Computed values

When triclinic CsScGeBr3Cl3 [No. 1] is calculated with PET-MAD-S 1.6 (machine-learned potential), the formation energy is -1.80 eV/atom.
When A15 V3Ga (-3% biaxial strain parallel to (001)) is calculated with HSE06 (remark: without LO-TO splitting), the highest zone-center phonon is 282 cm-1.
When monoclinic Sr2La2Ag2Se5S [No. 12] is calculated with DD-RSH-CAM+SOC, the computed band gap is 2.12 eV.
When trigonal Ge2PtS2Te [No. 156] is calculated with r2SCAN, the volume is 19.9 Å³/atom.
When tetragonal Mg2Sc6Fe3Co [No. 107] is calculated with PET-OMat-S (machine-learned potential), the formation energy is -0.16 eV/atom.
When tetragonal CaAg2GaGe [No. 107] (constrained to the SrAg2GaGe lattice) is calculated with HSE06, the density of states within about 0.2 eV of the Fermi level is 0.332 states/eV per atom.
When cubic Ca2VO4 [No. 227] is calculated with PBEsol, the formation energy is -2.72 eV/atom.
We ran HISS on monoclinic SrSbAs2 [No. 12] and found that its energy of mixing from SrSb3 and SrAs3 in the C2/m structure is 18.02 meV/atom.